Calculated properties

A C atom (in C4H11OSi; bonded to 3 H and Si; one of 2 alike) of the adsorbed product of the step O-H* + SiMe3(OEt) → O-SiMe2(OEt)* + CH4 on amorphous SiO2 with 4.1 OH groups/nm² (at a coverage of 0.69/nm²) was studied in HSE06 ΔSCF on r2SCAN+rVV10 geometries (remark: not checked against measurements; one small patch, and a learned potential made the glass; the surface is metastable, as it has a lower form; the product may have lower forms), where its core-level C 1s binding-energy shift (relative to C bonded to 3 H and Si in gaseous SiMe3(OEt)) equals 0.06 eV.